In5CuY3 in P-62m, hexagonal was studied in r2SCAN, where its resistivity times mean free path along worst axis equals 33.3 ×10⁻¹⁶ Ω m². Within r2SCAN, Sr2Ag3Ga in Pmm2 is found to have a resistivity times mean free path along worst axis of 18.1 ×10⁻¹⁶ Ω m².